DFT results

With r2SCAN+rVV10, we obtain for Ge5Te3 (No. 166) a D_calc of 5.69 g/cm^3, an energy relative to competing phases of 122 meV/atom, a cohesive energy (E_coh) of 3.41 eV/atom and a total DOS at the Fermi energy of 0.39 per eV per atom. With DFT (r2SCAN), we obtain for TlGaO3 (No. 194) a D_calc of 8.72 g/cm^3 and a cohesive energy (E_coh) of 4.09 eV/atom. Calculations on Li4OCl2 (No. 139) with DFT (r2SCAN) yield a D_calc of 2.06 g/cm^3, an energy relative to competing phases of 14 meV/atom and a cohesive energy (E_coh) of 3.70 eV/atom. Calculations on SrTh2H6 (No. 129) with DFT (r2SCAN) yield a D_calc of 7.31 g/cm^3, an energy relative to competing phases of 25 meV/atom, a cohesive energy (E_coh) of 3.65 eV/atom and a total DOS at the Fermi energy of 0.31 per eV per atom. With r2SCAN+rVV10, we obtain for V3Te2Se (No. 63) a D_calc of 6.40 g/cm^3, an energy relative to competing phases of 14 meV/atom and a cohesive energy (E_coh) of 4.52 eV/atom. Calculations on BaMnTaN3 (No. 107) with DFT (r2SCAN) yield a D_calc of 7.37 g/cm^3, an energy relative to competing phases of 2 meV/atom and a cohesive energy (E_coh) of 5.71 eV/atom. With DFT (r2SCAN), we obtain for YNbO3 (No. 62) a D_calc of 5.98 g/cm^3, an energy relative to competing phases of -25 meV/atom and a cohesive energy (E_coh) of 7.12 eV/atom. Calculations on Pt4Si (No. 11) with DFT (r2SCAN) yield a D_calc of 17.05 g/cm^3, an energy relative to competing phases of 40 meV/atom, a cohesive energy (E_coh) of 5.92 eV/atom and a total DOS at the Fermi energy of 0.61 per eV per atom. Calculations on La2Ni2Se5 (No. 14) with r2SCAN+rVV10 yield a D_calc of 6.61 g/cm^3, an energy relative to competing phases of 63 meV/atom and a cohesive energy (E_coh) of 4.94 eV/atom. Calculations on Y3WN5 (No. 12) with DFT (r2SCAN) yield a D_calc of 6.64 g/cm^3, an energy relative to competing phases of 186 meV/atom and a cohesive energy (E_coh) of 6.28 eV/atom. Calculations on SbBS3 (No. 198) (ISPIN = 1) with r2SCAN+rVV10 yield a D_calc of 2.78 g/cm^3 and a cohesive energy (E_coh) of 4.05 eV/atom. Measurements on Ge2Sb2Te5 (P-3m1) find a density of 6.35 g/cm³ (trigonal, single crystal, X-ray density). With vdW-DF3-opt2, we obtain for hexagonal Ge2Sb2Te5 (No. 164) a D_calc of 6.28 g/cm^3, an energy relative to competing phases of 22 meV/atom and a total DOS at the Fermi energy of 0.08 per eV per atom. With DFT (r2SCAN), we obtain for NiPdF4 (No. 14) a D_calc of 5.91 g/cm^3, an energy relative to competing phases of 25 meV/atom and a cohesive energy (E_coh) of 3.85 eV/atom. With DFT (r2SCAN), we obtain for Mn4IrGa (No. 11) a D_calc of 9.50 g/cm^3, an energy relative to competing phases of 14 meV/atom, a cohesive energy (E_coh) of 4.12 eV/atom and a total DOS at the Fermi energy of 0.38 per eV per atom. With DFT (r2SCAN), we obtain for CaHf5Sn3 (No. 139) (ISPIN = 1) a D_calc of 9.93 g/cm^3, a cohesive energy (E_coh) of 5.19 eV/atom and a total DOS at the Fermi energy of 1.06 per eV per atom. With r2SCAN+rVV10, we obtain for ScIn5S4 (No. 6) a D_calc of 4.90 g/cm^3, an energy relative to competing phases of 41 meV/atom, a cohesive energy (E_coh) of 3.84 eV/atom and a total DOS at the Fermi energy of 0.11 per eV per atom. With DFT (r2SCAN), we obtain for Na2SnOsO6 (R3) a D_calc of 5.78 g/cm^3, an energy relative to competing phases of 52 meV/atom and a cohesive energy (E_coh) of 4.64 eV/atom. Calculations on PbZnO2(OH)2 (No. 14) with r2SCAN+rVV10 yield a D_calc of 7.33 g/cm^3, an energy relative to competing phases of -29 meV/atom and a cohesive energy (E_coh) of 3.84 eV/atom. With DFT (r2SCAN), we obtain for Co2VGe (Fm-3m) a D_calc of 8.55 g/cm^3, an energy relative to competing phases of 37 meV/atom, a cohesive energy (E_coh) of 4.74 eV/atom and a total DOS at the Fermi energy of 0.73 per eV per atom. With DFT (r2SCAN), we obtain for Cs2C2 (P-62m) a D_calc of 3.77 g/cm^3, an energy relative to competing phases of 237 meV/atom and a cohesive energy (E_coh) of 3.96 eV/atom. Calculations on WReB2 (No. 109) with DFT (r2SCAN) yield a D_calc of 15.99 g/cm^3, an energy relative to competing phases of 171 meV/atom, a cohesive energy (E_coh) of 7.18 eV/atom and a total DOS at the Fermi energy of 0.47 per eV per atom. Measurements on Rh2S3 (Pbcn) find a density of 6.4 g/cm³ (298 K) and a cohesive energy of 4.61 eV per atom. With DFT (r2SCAN), we obtain for Rh2S3 (No. 60) a D_calc of 6.36 g/cm^3, an energy relative to competing phases of -23 meV/atom and a cohesive energy (E_coh) of 4.56 eV/atom. Calculations on Mo3Ag2Si5 (No. 66) with DFT (r2SCAN) yield a D_calc of 6.43 g/cm^3, an energy relative to competing phases of 580 meV/atom, a cohesive energy (E_coh) of 4.39 eV/atom and a total DOS at the Fermi energy of 0.51 per eV per atom. Calculations on Y2ReFe3 (No. 194) with DFT (r2SCAN) yield a D_calc of 8.50 g/cm^3, an energy relative to competing phases of 100 meV/atom, a cohesive energy (E_coh) of 4.93 eV/atom and a total DOS at the Fermi energy of 0.93 per eV per atom. With DFT (r2SCAN), we obtain for Al7C (No. 123) a D_calc of 2.51 g/cm^3, an energy relative to competing phases of 320 meV/atom, a cohesive energy (E_coh) of 3.84 eV/atom and a total DOS at the Fermi energy of 0.33 per eV per atom. Calculations on Nb2MoTe4 (No. 2) with r2SCAN+rVV10 yield a D_calc of 7.92 g/cm^3, an energy relative to competing phases of 109 meV/atom, a cohesive energy (E_coh) of 4.58 eV/atom and a total DOS at the Fermi energy of 0.41 per eV per atom. With r2SCAN+rVV10, we obtain for ScGaHfO5 (No. 10) a D_calc of 6.13 g/cm^3, an energy relative to competing phases of 43 meV/atom and a cohesive energy (E_coh) of 6.82 eV/atom. With r2SCAN+rVV10, we obtain for Zn4InP5 (Pm) a D_calc of 4.46 g/cm^3, an energy relative to competing phases of 51 meV/atom, a cohesive energy (E_coh) of 2.95 eV/atom and a total DOS at the Fermi energy of 0.02 per eV per atom. With r2SCAN+rVV10, we obtain for LaW2As5 (Pm) a D_calc of 8.74 g/cm^3, an energy relative to competing phases of 139 meV/atom, a cohesive energy (E_coh) of 4.94 eV/atom and a total DOS at the Fermi energy of 0.32 per eV per atom. Calculations on VSb3S6 (No. 11) with r2SCAN+rVV10 yield a D_calc of 4.20 g/cm^3, an energy relative to competing phases of 33 meV/atom and a cohesive energy (E_coh) of 3.70 eV/atom. When S (Pnnm) is measured, the density is 2.04 g/cm³ (cyclododecasulfur (S12), orthorhombic, single crystal). With r2SCAN+D4, we obtain for cyclododecasulfur (S) a D_calc of 2.04 g/cm^3 and an energy relative to competing phases of 13 meV/atom. With DFT (r2SCAN), we obtain for BaPdAl2O5 (No. 5) a D_calc of 4.81 g/cm^3, an energy relative to competing phases of 67 meV/atom and a cohesive energy (E_coh) of 5.71 eV/atom.